1. amorphous In-Zn oxide (In:Zn = 2:1), In atom (bonded to 5 O; to 6 O without the defect; 2.83 Å from the defect) at an O vacancy (charge 0; the missing O was bonded to 4 In; nearest metals In at 1.4 Å, In at 2.0 Å, In at 2.4 Å, In at 2.8 Å and Zn at 3.7 Å): r2SCAN meta-GGA (remark: not checked against measurements; a learned potential made the glass; with the core hole its sign may differ) initial-state In 1s binding energy relative to the average for indium in the defect-free film -0.01 eV, In 1s BE shift (initial state only, same atom, defective minus pristine) -0.03 eV